According to rev-vdW-DF2 on r2SCAN+rVV10 geometries, one CH4 molecule in amorphous SiO2 of low density (remark: not checked against measurements; the glass is a bond-switching model) has a median Ea for permeation (highest transition state on the easiest route through the glass vs. the free gas, n = 5 cells) of 0.19 eV and a 5-cell median of the bottleneck energy on the easiest diffusion path through the glass, relative to the most stable site of 0.52 eV.
At the r2SCAN on r2SCAN+rVV10 geometries level, one H2O molecule in vitreous Si₄O₅N₂ (passing through a ring of 8 Si, 3 N and 5 O at one periodic cell's bottleneck, centred 2.07 Å from the nearest atom of the undisturbed structure, closest contact 1.73 Å between H of the gas and O of the glass) (remark: not checked against measurements; a learned potential made the glass; for the intact gas, which may also react with the glass; a lower path may be missing) shows an ETS − E_gas for permeation (TS: highest point of the easiest path through the glass, gas: free-gas reference state) of 1.17 eV and a bottleneck energy of the easiest diffusion path through the glass, relative to the most stable site of 1.66 eV.
According to r2SCAN on r2SCAN+rVV10 geometries, one HCl molecule in borophosphosilicate glass (Si₂₈B₆P₄O₇₅, B:P:Si = 3:2:14) (remark: not checked against measurements; the glass is a bond-switching model; for the intact gas, which may also react with the glass; in some cells the gas reacts beyond the saddle, or the top is approximate, as no saddle converged) has a median Ea for permeation (highest transition state on the easiest route through the glass vs. the free gas, n = 5 cells) of 1.23 eV and a 5-cell median of the bottleneck energy on the easiest diffusion path through the glass, relative to the most stable site of 1.53 eV.
According to r2SCAN+rVV10, one Ne atom in P-doped silica glass (PSG, atomic P/Si = 1/8, Si₃₂P₄O₇₄ supercell) (passing through a ring of 9 Si, 1 P and 10 O at one periodic cell's bottleneck, centred 2.15 Å from the nearest atom of the undisturbed structure, closest contact 2.46 Å between Ne of the gas and O of the glass) (remark: not checked against measurements; the glass is a bond-switching model) has an ETS − E_gas for permeation (TS: highest point of the easiest path through the glass, gas: free-gas reference state) of 0.26 eV, a bottleneck energy of the easiest diffusion path through the glass, relative to the most stable site of 0.42 eV and a ZPE-corrected minus uncorrected permeation barrier of 0.02 eV.